First-principles data

Compound  Symmetry  Case  Theory  Remark  Result
Au$_{7}$Ge  Fm-3m  -  r2SCAN  doubtful  density of states within about 0.2 eV of the Fermi energy 0.299 states/eV per atom
Sc3As2Se  P-3m1  on the lattice of Sc3As2S  MS1  -  density of states within about 0.2 eV of the Fermi energy 0.259 states/eV per atom
Hf$_{3}$TiN$_{2}$  Amm2  +0.5% biaxial strain in the (001) plane  PBEsol  -  density of states within about 0.2 eV of the Fermi energy 0.444 states/eV per atom; strain-induced change in total energy 1.002 meV/atom; average in-plane stress (σ$_{xx}$ + σ$_{yy}$)/2 (tensile > 0) 2.342 GPa
Ru4Cu  Immm  +2.4% biaxial strain in the (001) plane  SCAN+rVV10  -  density of states within about 0.2 eV of the Fermi energy 1.067 states/eV per atom